Simulation summary

At the PBEsol level, anatase titanium dioxide ([001] axis strained uniaxially by -0.8%) shows a strain energy E_s of 0.245 meV atom⁻¹ and a uniaxial tensile stress (negative in compression) of -0.872 GPa.
According to GFN1-xTB (tight binding), Ga3AlN4 (P-43m) (+0.8% uniaxial strain along [001]) has a strain energy E_s of 0.252 meV atom⁻¹ and a uniaxial tensile stress (negative in compression) of 0.784 GPa.
According to PBEsol+D3, Cs₂GeP₂ (Ibam) (ε_biax = -2.4% in the (100) plane) has a strain energy E_s of 6.783 meV atom⁻¹ and an average in-plane normal stress (+ tensile, − compressive) of -1.448 GPa.
According to MACE-MPA-0 (machine-learned potential), SrCa4O5 (C2/m) (+1.6% biaxial strain in the (001) plane, other dimensions held) has a strain energy E_s of 5.678 meV atom⁻¹ and an average in-plane normal stress (+ tensile, − compressive) of 3.657 GPa.